Simulation summary

| Crystal | Symmetry | Functional | Shear modulus [GPa] | Modulus of elasticity in tension [GPa] |
|---|---|---|---|---|
| double perovskite Sr2AlTaO6 | Fm-3m, no. 225 | r²SCAN+rVV10 | 123 | 304 |